Simulation summary

crystal  space group  case  theory  volume per atom [Å3/atom]
Ca2MoO5  C2  at 3 GPa  HSEsol  14.1